Computed values

[HSE06 hybrid DFT] monoclinic Mg2MoO5 (space group C2/m, monoclinic): calculated energy band gap = 4.34 eV
[r2SCAN meta-GGA] DyMo6Se8 (space group R-3): density = 7.38 g cm⁻³, decomposition energy (negative if stable) = 14 meV per atom, electronic DOS g(E_F) = 0.51 per eV per atom
[r2SCAN meta-GGA] hexagonal LuNi3Rh3As4 (space group P-6m2, hexagonal): elastic shear modulus = 65 GPa, elastic modulus = 174 GPa
[r2SCAN meta-GGA] ReRu2Ir (space group Cmcm): heat of formation = -0.19 eV atom⁻¹